Within HISS, the (110) facet of Al1 Mg1 Ni2 in Fm3̄m (thickness t = 4.1 Å) is found to have a calculated energy band gap of 0.00 eV.
Bi3 O4 S8 Sb5 in Imm2 was studied in EV93, where its calculated energy band gap equals 0.29 eV.